SiO2 on Si0.75Ge0.25(001) coherently strained to Si, Si dangling bond (backed by two Si and one Ge, a model of the Pb1 centre) with added F near the interface, at a depth of 1.0 Å in the Si0.75Ge0.25 from interface 1 / DFT-r2SCAN (remark: one site in one model; the site was built around H, so may be tight; a lower structure may be missing; not checked against measurements) / energy change upon passivation, with atoms supplied by or released as F2 molecules and the Fermi energy at the center of the Si0.75Ge0.25 bandgap (negative when exothermic): -4.66 eV / passivation reaction energy (negative if exothermic) from HF, releasing 1/2 H2, Fermi level at mid-gap of Si0.75Ge0.25: -1.84 eV
As vacancy with added F near the Al2O3/As-terminated GaAs(001) interface, d = 0.7 Å into GaAs, interface 1: upper As-term. GaAs(001)/Al2O3 / DFT-HSE06 (remark: one site in one model; includes a wider rearrangement of the stack; the defect moves or rebonds away from this site; its depth differs with its charge; not checked against measurements) / energy change upon passivation, with atoms supplied by or released as F2 molecules and the Fermi energy at the center of the GaAs bandgap (negative when exothermic): -5.51 eV / passivation reaction energy (negative if exothermic) from HF, releasing 1/2 H2, Fermi level at mid-gap of GaAs: -2.60 eV